Mg3ZnO4 (Cmmm)
functional: MACE-MPA-0 (machine-learned potential)
energy relative to the C2/m order with 42% unlike pairs: -0.535 meV/atom